Computed values

| Compound | System | Method | Remark | O-H bond length (charge state 0) [Å] | Harmonic O-H stretch wavenumber (charge state 0) [cm-1] | Anharmonic O-H stretch wavenumber (charge state 0) [cm-1] | Harmonic O-D stretch wavenumber (charge state 0) [cm-1] | Anharmonic O-D stretch wavenumber (charge state 0) [cm-1] |
|---|---|---|---|---|---|---|---|---|
| O dangling bond (back-bonded to two Al atoms) with added H near the amorphous Al2O3/monolayer WSe2 interface | depth in a-Al2O3 = 1.3 Å, relative to interface 1 | r²SCAN+rVV10 | one site in one model; this method missed its lab check | 0.965 | 3739 | 3552 | 2722 | 2623 |